{"compound": "rhombohedral cesium hexafluoroiodate(V)", "space_group": "No. 166", "method": "r²SCAN", "remark": "doubtful: two programs disagree under PBEsol", "onset of strong absorption (10 per μm) [eV]": 4.320, "refractive index at 193 nm": 1.623, "extinction coefficient at 193 nm": 0.000}
{"compound": "orthorhombic aluminum tetraoxycarbide", "space_group": "No. 36", "system": "-0.5% [100] uniaxial strain", "experiment": "unstrained Al4CO4 (orthorhombic): refractive index = 2.01 (at 589 nm, greatest principal value)", "method": "r2SCANh", "onset of strong absorption (10 per μm) [eV]": 5.972, "reflectance at 589 nm [%]": 7.618, "refractive index at 589 nm": 1.762, "extinction coefficient at 589 nm": 0.000, "refractive index at 193 nm": 2.162, "extinction coefficient at 193 nm": 0.181}
{"compound": "monoclinic ordered WAl₀.₅In₀.₅S₄", "space_group": "No. 8", "method": "HSE12s", "onset of strong absorption (10 per μm) [eV]": 1.427, "reflectance at 589 nm [%]": 43.94, "refractive index at 589 nm": 4.064, "extinction coefficient at 589 nm": 1.831, "refractive index at 193 nm": 2.287, "extinction coefficient at 193 nm": 1.527}
{"compound": "orthorhombic ordered Cd₀.₂Hg₀.₆Mg₀.₂Se", "space_group": "No. 44", "method": "r²SCAN", "onset of strong absorption (10 per μm) [eV]": 1.970, "reflectance at 589 nm [%]": 27.72, "refractive index at 589 nm": 3.099, "extinction coefficient at 589 nm": 0.591, "refractive index at 193 nm": 1.959, "extinction coefficient at 193 nm": 1.471}
{"compound": "Cs5AuO2Se", "space_group": "P4/mmm", "method": "B1WC", "onset of strong absorption (10 per μm) [eV]": 3.698, "reflectance at 589 nm [%]": 9.562, "refractive index at 589 nm": 1.895, "extinction coefficient at 589 nm": 0.000, "refractive index at 193 nm": 1.736, "extinction coefficient at 193 nm": 1.054}
{"compound": "monoclinic S₄SeTi", "space_group": "No. 10", "method": "r²SCAN", "onset of strong absorption (10 per μm) [eV]": 1.110, "reflectance at 589 nm [%]": 34.07, "refractive index at 589 nm": 2.917, "extinction coefficient at 589 nm": 1.534, "refractive index at 193 nm": 0.855, "extinction coefficient at 193 nm": 2.189}
{"compound": "K4NaLiB2P4", "space_group": "Cm", "system": "at 3 GPa", "method": "HLE17", "onset of strong absorption (10 per μm) [eV]": 2.792, "reflectance at 589 nm [%]": 18.49, "refractive index at 589 nm": 2.509, "extinction coefficient at 589 nm": 0.000, "refractive index at 193 nm": 1.844, "extinction coefficient at 193 nm": 1.040}
{"compound": "monoclinic silver tantalate", "space_group": "No. 12", "method": "HSE06", "onset of strong absorption (10 per μm) [eV]": 4.614, "reflectance at 589 nm [%]": 13.68, "refractive index at 589 nm": 2.174, "extinction coefficient at 589 nm": 0.000, "refractive index at 193 nm": 2.300, "extinction coefficient at 193 nm": 0.797}
{"compound": "K3Ag3SbAs", "space_group": "R3m", "system": "at 3 GPa", "method": "GW (G₀W₀@HSE06)", "onset of strong absorption (10 per μm) [eV]": 2.282, "reflectance at 589 nm [%]": 31.44, "refractive index at 589 nm": 3.515, "extinction coefficient at 589 nm": 0.349, "refractive index at 193 nm": 1.154, "extinction coefficient at 193 nm": 1.555}
{"compound": "PbMgSe2", "space_group": "Pmmn", "method": "DSH", "remark": "doubtful", "onset of strong absorption (10 per μm) [eV]": 2.220, "extinction coefficient at 589 nm": 0.088}
{"compound": "rhombohedral AgBrO₂Sr₂", "space_group": "No. 166", "method": "SCAN", "onset of strong absorption (10 per μm) [eV]": 3.559, "reflectance at 589 nm [%]": 11.94, "refractive index at 589 nm": 2.056, "extinction coefficient at 589 nm": 0.000, "refractive index at 193 nm": 1.852, "extinction coefficient at 193 nm": 0.398}
{"compound": "orthorhombic Ag₂HgS₂Se₂Sn", "space_group": "No. 38", "method": "HSE06", "onset of strong absorption (10 per μm) [eV]": 2.043, "reflectance at 589 nm [%]": 26.54, "refractive index at 589 nm": 3.025, "refractive index at 193 nm": 2.239, "extinction coefficient at 193 nm": 1.386}
{"compound": "chalcopyrite CuGaSe2", "space_group": "I-42d", "experiment": "refractive index = 2.72 (chalcopyrite)", "method": "PBEsol", "onset of strong absorption (10 per μm) [eV]": 1.494, "reflectance at 589 nm [%]": 33.66, "refractive index at 589 nm": 3.112, "extinction coefficient at 589 nm": 1.363, "refractive index at 193 nm": 2.045, "extinction coefficient at 193 nm": 2.084}
{"compound": "tetragonal ordered MgTiIrIn₀.₅Al₀.₅", "space_group": "No. 115", "method": "evGW0@r2SCAN", "onset of strong absorption (10 per μm) [eV]": 1.735, "reflectance at 589 nm [%]": 55.63, "refractive index at 589 nm": 6.181, "extinction coefficient at 589 nm": 2.040, "refractive index at 193 nm": 1.493, "extinction coefficient at 193 nm": 2.489}
{"compound": "Tl3SeO3F3", "space_group": "R3", "system": "on the lattice of Tl3TeO3F3", "method": "revPBE0", "onset of strong absorption (10 per μm) [eV]": 4.306, "reflectance at 589 nm [%]": 9.656, "refractive index at 589 nm": 1.902, "extinction coefficient at 589 nm": 0.000, "refractive index at 193 nm": 2.228, "extinction coefficient at 193 nm": 0.346}
{"compound": "tetragonal ordered Si₀.₅Ge₀.₅O₂", "space_group": "No. 82", "method": "HSE06", "onset of strong absorption (10 per μm) [eV]": 7.943, "reflectance at 589 nm [%]": 3.700, "refractive index at 589 nm": 1.476, "extinction coefficient at 589 nm": 0.000, "refractive index at 193 nm": 1.606}